Computed values

Y2Ni4SnSi3 in Amm2
functional: DFT-r2SCAN
remark: without LO-TO splitting
highest Γ-point phonon frequency: 396 cm⁻¹

ordered Na2AuP0.5As0.5 in Amm2, no. 38
functional: PBEsol+D3(BJ)-ATM+SOC
remark: without LO-TO splitting
highest Γ-point phonon frequency: 345 cm⁻¹